Task: estimate the r²SCAN result for a Vac_Al× center (site 2 of 3) in Al3LuO6 (R3, #146) (40-atom cell).
Answer: total spin moment ms of the cell 3.001 Bohr magnetons and largest atomic spin magnetic moment 0.385 Bohr magnetons